[rev-vdW-DF2] loss of one H atom from adsorbed BH2F to the Mo(110) surface, leaving BHF* and H* (remark: not checked against measurements): reaction energy with each species adsorbed separately = -0.31 eV
[one-shot HSE06 on r2SCAN+rVV10 orbitals and geometries] a free-standing (101) film of 2 cation layers cut from tetragonal (P42/nmc) HfO2, indexed on a 3.6 × 3.6 × 5.2 Å cell, bare (remark: not checked against measurements; the k-mesh can miss a band edge): electron affinity from the bulk CBM, averaged over both surfaces = 2.09 eV
[r2SCAN] amorphous InGaZnO4, In atom (bonded to 5 O; 3.89 Å from the defect) at an O vacancy holding one H (charge -1; as H on metal; the missing O was bonded to 1 In, 2 Ga and 1 Zn; nearest metals Ga at 1.8 Å, Ga at 2.1 Å, In at 2.3 Å, Zn at 2.4 Å and In at 3.7 Å) (remark: not checked against measurements; a learned potential made the glass; metals trap two of the electrons, and in HSE06 such forms are almost never as stable as charge +1; without the cell's charged background, about 0.2 eV higher per unit of positive charge; with the core hole its sign may differ): initial-state In 1s binding energy relative to the average for indium in the defect-free film = 0.40 eV, defect-induced initial-state shift in the In 1s binding energy of the same atom = 0.07 eV
[r2SCAN+rVV10] bare β-Mo2N(001) (remark: the slab's magnetism may be an artefact): WF = 3.77 eV
[HSE06 on r2SCAN geometries] amorphous In2O3, In atom (with a share of the trapped electrons; neighbours O at 2.05, 2.10, 2.24 and 2.38 Å; nearest metal In at 2.89 Å; 2.71 Å from the defect) at interstitial H (charge -1; as a hydroxyl; nearest metals In at 2.7 Å, In at 2.7 Å, In at 2.8 Å, In at 3.0 Å and In at 3.1 Å) (remark: such values missed their lab check, which had only other elements; a learned potential made the glass; it may ionize in a larger cell; metals trap two of the electrons, and in HSE06 such forms are almost never as stable as charge +1): nuclear quadrupole interaction constant C_Q(¹¹⁵In) = 247 MHz, electric field gradient asymmetry parameter = 0.34
[LC-ωPBE-D3(BJ)/SMD//B3LYP-D4] aqueous reaction H2O + Si(OH)3(OSi(OH)2(OSi(OH)3)) → Si(OH)4 + Si(OH)3(OSi(OH)3), undissociated solutes at 1 mol L⁻¹ in pure water, no explicit solvent molecules (remark: checked against only a few measurements): ΔG_rxn at 25 °C = 8.7 kJ/mol
[PBEsol] 5-atom Ir nanocluster on ML h-BN, lowest-energy structure found, unreacted with the surface (remark: the same calculation in r2SCAN+rVV10 missed its lab check; a cluster changed between flat and heaped in this method; the flat form isn't level): −E_form per atom of the adsorbed cluster, relative to isolated adatoms (positive = stable) = 3.11 eV, energy to remove one atom from the cluster as an isolated adatom = 3.71 eV, formation energy per atom relative to the bulk metal = 3.63 eV, energy released per atom on forming the adsorbed cluster from free gas-phase atoms (positive if exothermic) = 4.74 eV, fragmentation energy, N → 3 + 2 atoms, both fragments adsorbed = 4.98 eV
[PBE0-D3(BJ) on r2SCAN+rVV10 geometries] a-Ga2O3, reaction Ga-O + H2O → Ga-OH + H-O of one molecule with one Ga-O bond, for one representative 1.82 Å Ga–O bond, attacked Ga coordinated by 4 O, leaving O by 3 Ga, at 119° and 133° to the breaking bond (remark: the same calculation in r2SCAN+rVV10 missed its lab check on reaction energies; a learned potential made the glass; other bonds change too; the search is unsure in glasses with a metal; the attacked bond doesn't fully break): product-state energy with the free molecule plus empty glass as the zero of energy (negative = more stable) = -0.15 eV
[RPBE//r2SCAN+rVV10] H-covered 4H-SiC(0001) with one adatom bound to each topmost Si, etch step (*C)3SiH + HF(g) + H2O(g) → (*C)3SiF + H2(g) + H2O(g) (HF replacing H, with H2O as the proton's relay), periodic slab with a lateral area of 0.98 nm² (remark: r2SCAN+rVV10 missed its lab check on barriers; on the hexagonally stacked one of this polytype's two terraces): activation energy from the adsorbed state = 1.88 eV, transition-state energy minus the sum of the isolated reactant energies = 1.59 eV, E(TS) − E(adsorbed products) = 2.74 eV
[PBEsol on r2SCAN+rVV10 geometries] perovskite CaTiO3 with 1 Ca replaced by La and 1 O by N in a supercell of 8 formula units, lowest-energy configuration found, zero stress, space group P1, pseudocubic axes with a ≤ b ≤ c (remark: not checked against measurements): mean Z*_aa(N) = -2.23 e, bb component of the Born effective charge tensor averaged over N sites = -2.20 e, avg. N Born effective charge (BEC, cc component) = -6.97 e
[r2SCAN] amorphous Ga-Zn oxide (Ga:Zn = 2:1), Zn atom (bonded to 5 O; 3.66 Å from the defect) at interstitial H (charge -1; as a hydroxyl; nearest metals Zn at 2.6 Å, Zn at 2.6 Å, Zn at 2.6 Å, Zn at 2.7 Å and Zn at 2.7 Å) (remark: such values missed their lab check; a learned potential made the glass; metals trap two of the electrons, and in HSE06 such forms are almost never as stable as charge +1; includes a lasting rearrangement of the glass): C_Q(⁶⁷Zn) = 25.3 MHz, electric field gradient asymmetry parameter = 0.41
[r2SCAN+rVV10] Ge(100)-(2×1), with one Br on each dimer atom, etch step (*Ge)GeBr3 → *GeBr + GeBr2(g) (GeBr2 leaving; once the site has reacted with 2 Br2), 1.28 nm² cell (remark: includes the strain of a crowded layer): zero-point correction to the activation barrier = -0.01 eV
[ωB97M-V//r2SCAN+rVV10] adsorbed GaF3 on alpha-cristobalite SiO2(101), 4.9 single SiOH/nm², adsorbed without dissociation, 0.61/nm² (remark: the same calculation in r2SCAN+rVV10 missed its lab check): adsorption energy (negative if bound) = -1.64 eV
[r2SCAN + T-matrix and Boltzmann transport] carbon (#227), Li on a lattice site, net charge +1, 2 unpaired e⁻, Li relaxes away from the ideal site, no scattering by free electrons or holes (remark: this method missed its lab check on dopants that give free carriers; leaves out scattering by the defect's spin or reorientation; rough, as an atom is too loosely held to be harmonic): defect density required to reduce the lattice thermal conductivity by 10% at 300 K = 1.8e+18 cm^-3, defect density required to reduce the lattice thermal conductivity by 50% at 300 K = 2.5e+19 cm^-3
[PBE0-D3(BJ)/SMD//B3LYP-D4] aqueous-phase silicon–nitrogen bond hydrolysis assisted by H3PO4 in silicon nitride modeled as the Si(NH2)2F-N(SiH3)2 cluster, associative attack at 1 molar etchant, with 3 more water molecules included explicitly (remark: this method missed its lab check): relative Gibbs energy of the pre-reactive complex (25 °C, separated reactants as zero) = 19.0 kJ/mol, Gibbs free energy of the first transition state (Si-O bond formation) relative to the separated reactants at 25 °C = 24.6 kJ/mol, free-energy difference at 25 °C (first intermediate, an adduct, minus separated reactants) = 2.5 kJ/mol, Gibbs free energy change from the separated reactants to the second intermediate, an adduct, at 25 °C = -17.8 kJ/mol, Gibbs free energy change at 25 °C from the isolated reactants to the third transition state (transfer of hydrogen) = -16.6 kJ/mol, Int3 adduct free energy vs. free reactants (25 °C) = -43.6 kJ/mol
[PBEsol ΔSCF on r2SCAN+rVV10 geometries] Si(100)-(2×1), with one H on each dimer atom, surface Si atom (bonded to H and Si, and to 2 F of the adsorbate; 0.8 Å above the adsorbate-free surface's top heavy atom) beside reacted ClF3 (split into Cl (on Si) and 3 × F (on Si)), coverage 0.85 per nm² (remark: other products may be lower): Si 2p3/2 core-level binding energy (CLBE, from the surface's pre-adsorption vacuum level, aligned to one measured peak) = 106.26 eV, Si 2p3/2 core-level shift with respect to the substrate line = 2.27 eV